Computed values

DFT-r2SCAN predicts that MgNb3O8 in Cm has a magnetization M of 0.00 Bohr magnetons per atom.
DFT-r2SCAN gives In2TiO5 in Pnma a mass per unit volume of 6.23 g/cm³, an energy above the convex hull of competing phases of 0 meV/atom and an atomisation energy per atom of 5.36 eV per atom. Measurements on it find a density of 6.28 g/cm³.
DFT-r2SCAN predicts that the (100) Gd4SiS3 surface in I4/mmm (remark: on (100), next to Gd and Si) has a dissociation barrier of adsorbed H2 (r2SCAN) of 0.63 eV, a r2SCAN activation energy for H2 dissociation from the gas phase of 0.434 eV, an E_ads(dissociated H2, adjacent fragments, r2SCAN) of 0.24 eV and an ETS for H2 dissociation in r2SCAN of 0.43 eV.
DFT-r2SCAN predicts that the (001) HfTi4N4 surface in I4/m has a surface energy γ of 1.59 J m-2.
a learned potential gives ZnInAsTe in R3m (pair: In Zn) a ML-potential energy change for the most favourable interchange of two atoms (ML-relaxed cells, not DFT-relaxed) of 0.38 eV and a ΔE of the lowest-energy other atomic arrangement vs. the reference crystal by machine-learning force field (minimal cells, or any cell if clearly more stable than the reference, MLFF-relaxed and not DFT-relaxed) of 37 meV/atom.
DFT-r2SCAN gives Hf2TiN3 in I4/mmm a modulus of rigidity of 170 GPa and a Young's modulus E of 422 GPa.
DFT-r2SCAN gives HfCuSiAs in P4/nmm (remark: −2.11 eV on another face) an E_ads(Cl) from r2SCAN of -1.64 eV.
r2SCAN with spin-orbit coupling predicts that YBi16Sc15O48 in R3 has a Rashba-like share of the spin pattern at the bottom of the conduction band (r2SCAN meta-GGA) of 48 %, a uniaxial spin fraction at the CB edge (r2SCAN) of 35 %, an overall weight of one spin axis in the CB-edge spin texture with the r2SCAN meta-GGA of 35 % and a valley splitting at the valence band maximum (r2SCAN) of 0.000 meV.
DFT-r2SCAN predicts that the (010) Y3In5 surface in Cmcm has a surface energy γ of 0.94 J m-2.
r2SCAN+rVV10 predicts that La2MnSb4 in P-4m2 has a magnetization M of 0.65 Bohr magnetons per atom.
DFT-r2SCAN gives BeGeAs2 in I-42d (temperature: 300, carriers: electrons, doping: 19) an AMSET-calculated n-type mobility at 300 K along the axis with the second-highest mobility of 765 cm2/V·s, a ratio of POP to total scattering rate for electrons in the pristine crystal at T = 300 K of 94 %, an electron POP scattering rate at 300 K (undoped crystal) of 6.7 per ps, an electron mobility at n = 10¹⁹ cm⁻³ and 300 K (AMSET) of 245 cm2/V·s, an electrical conductivity at an electron concentration of 10¹⁹ cm⁻³ and 300 K (AMSET) of 392 S/cm and a maximum n-type power factor along the best axis at 300 K (AMSET) of 35.3 μW/(cm K²).
r2SCAN+rVV10 predicts that Al2BiAs in I-42d has a magnetization M of 0.00 Bohr magnetons per atom.
DFT-r2SCAN gives Zr2TaC2 in C2/m a modulus of rigidity of 112 GPa and a Young's modulus E of 281 GPa.
DFT-r2SCAN predicts that Lu16Bi15NbO48 in P1 has a theoretical bandgap energy of 0.67 eV.
the study of a defect (r2SCAN+rVV10, against HSE06's band edges) gives interstitial Ni in Sn3WO6 in C2/c a mid-gap defect formation energy in the most favourable chemical-potential limit of 1.17 eV and an interstitial formation energy at mid-gap (elemental reference) of 0.67 eV.
rev-vdW-DF2 gives NbWS4 in Pmmn a volume of 18.7 Å³ per atom.